{"compound": "Cu₂InNi", "space_group": "I4̄m2", "method": "PBEsol", "enthalpy of formation [eV atom⁻¹]": -0.03}
{"compound": "Ag₂Cl₂CsI", "space_group": "P2₁/m", "method": "r2SCAN", "theoretical density [g/cm^3]": 4.547, "average nearest-neighbor distance [angstrom]": 2.802, "unit-cell parameter a [angstrom]": 7.796, "cell length b [angstrom]": 5.862, "c [angstrom]": 9.250, "β (conventional cell) [deg]": 109.3}
{"compound": "BaSrBi10", "space_group": "C2/m", "system": "+4.5% shear strain between [010] and [100]", "method": "HSE06", "remark": "doubtful", "total energy per atom referenced to zero strain [meV/atom]": 2.261}
{"compound": "CaCuIn2", "space_group": "Cmcm", "system": "at 2 GPa", "method": "PET-OMat-S (machine-learned potential)", "lowest Γ-point phonon frequency excluding acoustic modes (imaginary reported as negative) [1/cm]": 68.59}
{"compound": "Ba₂O₄PbSr", "space_group": "Cmmm", "method": "HSE06", "computed VBM–CBM gap [eV]": 3.47}
{"compound": "MnFeZn4", "space_group": "P4/mmm", "system": "+1.6% uniaxial strain along [100]", "method": "PET-OMat-S (machine-learned potential)", "total energy per atom referenced to zero strain [meV/atom]": 0.911, "axial stress under uniaxial loading (tensile positive) [GPa]": 1.285}
{"compound": "Cd₃Si₂Sn₂Sr₂Zn", "space_group": "C2", "system": "on the lattice of Sr2ZnCd3Ge2Si2", "method": "r2SCAN", "lowest Γ-point phonon frequency excluding acoustic modes (imaginary reported as negative) [1/cm]": -66.08}
{"compound": "GaIrRhSc", "space_group": "F4̄3m", "method": "RPA@PBEsol", "remark": "doubtful: it includes the strain energy of another functional's geometry", "enthalpy of formation [eV atom⁻¹]": -0.93}
{"compound": "LuNaPo₂", "space_group": "R3̄m", "system": "+0.8% uniaxial strain along [11-20]", "method": "vdW-DF-C09", "volume per atom [A^3/atom]": 32.1}
{"compound": "SSc₂Te", "space_group": "R3m", "system": "-2% biaxial strain in the (11-20) plane", "method": "PBEsol", "lowest Γ-point phonon frequency excluding acoustic modes (imaginary reported as negative) [1/cm]": 152.4}
{"compound": "Al₂NbRh", "space_group": "P4/mmm", "method": "r²SCAN-L", "computed VBM–CBM gap [eV]": 0.00}
{"compound": "Ga3Al2As5", "space_group": "I-4m2", "method": "r2SCAN", "remark": "without LO-TO splitting", "highest Γ-point phonon frequency [1/cm]": 394}
{"compound": "In2PSb", "space_group": "C2/m", "method": "PBEsol", "volume per atom [A^3/atom]": 23.8}
{"compound": "KTe₂Y", "space_group": "P3̄m1", "method": "PBEsol", "volume per atom [A^3/atom]": 34.6}
{"compound": "Nb4N5", "space_group": "I4/m", "system": "+0.75% uniaxial strain along [100]", "method": "HSEsol", "density of states within about 0.2 eV of the Fermi energy [states/eV per atom]": 0.152, "total energy per atom referenced to zero strain [meV/atom]": 1.028, "axial stress under uniaxial loading (tensile positive) [GPa]": 3.995}
{"compound": "AsIn₄PSb₂", "space_group": "I4̄2m", "method": "PBEsol", "elastic stiffness c44 [GPa]": 30.47, "νH": 0.297, "empirically estimated Vickers hardness [GPa]": 3.571, "longitudinal wave speed cL in a polycrystal [km s⁻¹]": 3.860, "polycrystalline shear wave velocity [km s⁻¹]": 2.074, "elastic-constant Debye temperature TD [K]": 220.6}
{"compound": "Pt₂Si", "space_group": "Fm3̄m", "experimental value": "Pt2Si (I4/mmm): formation enthalpy = -213 kJ/mol (298 K)", "method": "PBEsol", "enthalpy of formation [eV atom⁻¹]": -0.74}
{"compound": "Cd2Zn3S3Te2", "space_group": "R3m", "method": "HSE06", "computed VBM–CBM gap [eV]": 0.62}
{"compound": "RhW", "space_group": "Pmma", "system": "+1.2% biaxial strain in the (010) plane", "method": "PBEsol", "lowest Γ-point phonon frequency excluding acoustic modes (imaginary reported as negative) [1/cm]": 81.93}
{"compound": "AlGaN₄Sc₂", "space_group": "C2/m", "system": "at 2 GPa", "method": "HSE06", "computed VBM–CBM gap [eV]": 2.27}
{"compound": "BaBi₂LaPt₂", "space_group": "P3̄m1", "system": "on the lattice of BaLaNi2Bi2", "method": "PBEsol", "remark": "without LO-TO splitting", "highest Γ-point phonon frequency [1/cm]": 173}
{"compound": "BiPSb₂Se₄Te₂", "space_group": "Cm", "method": "r²SCAN+D3(BJ)", "remark": "doubtful", "harmonic average of the effective mass of holes over crystal directions [m_0]": 0.356}
{"compound": "BiS₂SeY", "space_group": "P2/m", "method": "LDA", "remark": "doubtful: it includes the strain energy of another functional's geometry", "ΔE_mix vs. R3̄m Bi₂S₂Se and R3̄m Y₂S₂Se [meV/atom]": 12.41}
{"compound": "Ge₂O₈ScTa", "space_group": "I4̄", "method": "B3LYP", "computed smallest direct gap [eV]": 5.582}